{"formula": "Ta3N", "sg": "Immm", "case": "(011) surface", "xc": "r2SCAN+rVV10", "work function [eV]": 4.2}
{"formula": "TaNbZn4Ga2", "sg": "P4/mmm", "case": "(113) surface", "xc": "DFT (r2SCAN)", "work function [eV]": 4.4}
{"formula": "Pd2CuSn", "sg": "P4/mmm", "case": "(212) surface", "xc": "DFT (r2SCAN)", "work function [eV]": 4.6}
{"formula": "Au5 Sc4 Zr1", "sg": "C2/m", "case": "(100) slab", "xc": "DFT (r2SCAN)", "work function [eV]": 3.5}
{"formula": "tetragonal CrB", "sg": "I41/amd", "case": "(001) slab, spin-unpolarized", "xc": "DFT (PBEsol)", "work function [eV]": 4.3, "experiment": "CrB (Cmcm): work function 3.02 eV (extrapolated to 0 K from linear high-temperature dependence)"}
{"formula": "Au1 Ra1", "sg": "Pnma", "case": "(210) slab", "xc": "DFT (r2SCAN)", "work function [eV]": 2.3}
{"formula": "Mo2 Tc1 U8 V1", "sg": "Pmmm", "case": "(001) slab", "xc": "DFT (LDA)", "work function [eV]": 4.3}
{"formula": "AgCl2", "sg": "I41/amd", "case": "(114) surface", "xc": "r2SCAN+rVV10", "work function [eV]": 6.9}
{"formula": "Sc2SiBSe", "sg": "P-6m2", "case": "(11-24) surface", "xc": "DFT (r2SCAN)", "work function [eV]": 3.6}
{"formula": "Nd1 Ni1 Sb2", "sg": "P4/nmm", "case": "(201) slab, spin-unpolarized", "xc": "DFT (r2SCAN)", "work function [eV]": 4.4}
{"formula": "Cs2Au3Br", "sg": "P-3m1", "case": "(11-24) surface", "xc": "r2SCAN+rVV10", "work function [eV]": 2.7}
{"formula": "Bi1 In1 Sn1", "sg": "P63/mmc", "case": "(11-22) slab", "xc": "r2SCAN+rVV10", "work function [eV]": 4.2}
{"formula": "Au2 Ca1", "sg": "Imma", "case": "(011) slab", "xc": "DFT (PBEsol)", "work function [eV]": 3.9}
{"formula": "Mg2Pd", "sg": "P6222", "case": "(10-10) surface", "xc": "DFT (r2SCAN)", "work function [eV]": 3.5}
{"formula": "B2 Ta5 W4", "sg": "Cmmm", "case": "(010) slab", "xc": "DFT (r2SCAN)", "work function [eV]": 5.0}
{"formula": "B4 Mg1 Sc1", "sg": "P6/mmm", "case": "(10-12) slab", "xc": "DFT (r2SCAN)", "work function [eV]": 3.7}
{"formula": "N1 Nb13 Zr1", "sg": "P4/mmm", "case": "(110) slab", "xc": "DFT (r2SCAN)", "work function [eV]": 4.4}
{"formula": "Ga3 Rh1", "sg": "Cmcm", "case": "(011) slab", "xc": "DFT (r2SCAN)", "work function [eV]": 4.3}
{"formula": "N1 O5 Sc6", "sg": "P4/mmm", "case": "(112) slab", "xc": "DFT (r2SCAN)", "work function [eV]": 2.7}
{"formula": "C49 TiSi2", "case": "(130) slab", "xc": "DFT (r2SCAN)", "work function [eV]": 4.3, "experiment": "TiSi2 (Fddd): work function 3.95 eV"}
{"formula": "Al6 Si2 Zn1", "sg": "C2/m", "case": "(010) slab", "xc": "r2SCAN+rVV10", "work function [eV]": 4.3}
{"formula": "LiTiO2", "sg": "I41/amd", "case": "(100) surface", "xc": "DFT (r2SCAN)", "work function [eV]": 2.0}
{"formula": "Al1 Ir1 Nb6", "sg": "Pm-3", "case": "(221) slab", "xc": "DFT (r2SCAN)", "work function [eV]": 3.9}
{"formula": "TmNb3O6", "sg": "P6322", "case": "(0001) surface", "xc": "DFT (r2SCAN)", "work function [eV]": 3.0}